First-principles data

r2SCAN+rVV10 run on Mg1 Se2 Zn1 (P4̄m2), Li-for-Zn substitution, chemically ordered alloy finished: distance from the Li atom to its nearest neighbour, Se (charge 0) = 2.44 Å, displacement of the Li atom from the lattice site (charge 0) = 0.26 Å
r2SCAN-D4//ωB97X-D3(BJ) run on the gas-phase ion-pair formation e⁻ + GaCl2(NiPr2) → GaCl(NiPr2)⁺ + Cl⁻ + e⁻ (remark: not checked against measurements) finished: thermochemical threshold energy at 0 K = 7.23 eV
ωB97M-V/SMD//B3LYP-D4 run on transition state in the aqueous cleavage of the Si-Si bond of SiH-Si at a corner of a ten-atom cage cut from silicon and capped with H, as on a (111) face (a cluster model of silicon) by acid hydrolysis with H3O⁺, 3 further explicit waters, etchant at 1 mol/L, direct path with no adduct; at this point: Si-O forms, Si-Si breaks and H transfer finished: Si-Si Wiberg bond order (bond to the leaving group) = 0.14, intrinsic atomic orbital charge on the central Si = 0.55 e, intrinsic atomic orbital charge on the leaving Si = -0.17 e, Si-O Wiberg bond order (forming bond) = 0.52
r²SCAN run on C DB with three Si nearest neighbours near the interface of SiO₂/4H-SiC, polar faces, 0.8 Å into the 4H-SiC from interface 2, the C face, (000-1), of 4H-SiC against SiO2, total charge 0, reaction: C• + H2S → C-SH + H (remark: one path at one site in one model; the bonds that change differ from those named; the end is hardly a minimum; not checked against measurements) finished: energy of the final state relative to the neutral dangling bond alone and H2S in the gas = 2.59 eV
r2SCAN+rVV10 run on single Zn atom adsorbed on Re(0001) finished: distance to the nearest Re atom (at the easiest hop's saddle) = 2.55 Å, height above the clean surface's outermost atom (at the easiest hop's saddle) = 2.12 Å, Bader charge (at the easiest hop's saddle) = 0.17 e, magnitude of its Hirshfeld spin moment (at the easiest hop's saddle) = 0.00 μB
rev-vdW-DF2 run on reaction Ti(N(CH3)2)2Cl2* → Ti(CH3NCH2)(N(CH3)2)Cl2* + H* on Si-terminated C54-TiSi2(111) precovered with 8.8 Si per nm², in-plane cell area 1.36 nm² (remark: this method missed its lab check on clean surfaces' barriers) finished: activation barrier from the adsorbed reactant = 0.97 eV, energy of the transition state relative to the gas-phase reactant = 0.10 eV
DD-r2SCAN run on elemental silicon, O interstitial defect adjacent to a Te substitutional, net magnetization 1 μB (q = +1), 0 μB (q = 0) (remark: depends on the cell's size; such values missed their lab check) finished: relaxation energy (charge +1, from the geometry of charge 0) = 0.01 eV, Huang Rhys factor (charge +1, from the geometry of charge 0) = 0.61, effective phonon energy (charge +1, along the +1/0 configuration coordinate) = 23 meV, relaxation energy (charge 0, from the geometry of charge +1) = 0.01 eV, Huang Rhys factor (charge 0, from the geometry of charge +1) = 0.59, effective phonon energy (charge 0, along the +1/0 configuration coordinate) = 23 meV
PBEsol on HSE06 geometries run on monoclinic HfO2 (P21/c), In on Hf's site next to interstitial Li, charge +1, spin 1/2, about C1 symmetry, nucleus: Hf with 7 O at 2.05 to 2.24 Å, 3.56 Å from the atom with the most spin finished: net spin on the atom (in its Voronoi cell) = -0.004 electrons